First-principles data

CrInO₂ (C2/m), +0.75% biaxial strain in the (010) plane
functional: DFT (PBEsol)
N(E) within ~0.4 eV of EF: 0.342 states/eV per atom
largest local magnetic moment (spin contribution): 2.649 Bohr magnetons
ΔE vs. the undeformed cell: 1.171 meV per atom
mean biaxial stress (tension positive): 2.049 GPa

Rh4Co4Hg4Al3Ga (P-43m), at 1.5 GPa
functional: DFT (PBEsol)
remark: doubtful: the average over energy may be far from the value at the Fermi level itself, and can even change the other way
N(E) within ~0.4 eV of EF: 0.868 states/eV per atom

CoFe₃TaZr (R3m)
functional: MS-PBEl
N(E) within ~0.4 eV of EF: 0.948 states/eV per atom
largest local magnetic moment (spin contribution): 1.762 Bohr magnetons

AlBPSb (Pmm2)
functional: hybrid DFT (HSE06)
N(E) within ~0.4 eV of EF: 0.212 states/eV per atom

Ta2RhAuCo2Cd2 (P-4m2)
functional: DFT (r2SCAN)
N(E) within ~0.4 eV of EF: 0.468 states/eV per atom
spin polarization ratio near the Fermi energy: 7.98 %
largest local magnetic moment (spin contribution): 1.596 Bohr magnetons

Ba5Mg6 (P-6m2)
functional: DFT (r2SCAN)
N(E) within ~0.4 eV of EF: 0.992 states/eV per atom
G_VRH: 8.84 GPa
modulus of elasticity (Hill average): 22.61 GPa
elastic stiffness constant C11: 30.74 GPa
elastic stiffness constant C12: 9.99 GPa
elastic stiffness constant C13: 8.91 GPa

Mn₄P₃ (C2/m), on the lattice of Mn4As3
functional: DFT (r2SCAN)
N(E) within ~0.4 eV of EF: 0.565 states/eV per atom
spin polarization ratio near the Fermi energy: -12.87 %
largest local magnetic moment (spin contribution): 4.103 Bohr magnetons

AsS₄Sc₆ (Cmcm)
functional: BEEF-vdW
N(E) within ~0.4 eV of EF: 0.617 states/eV per atom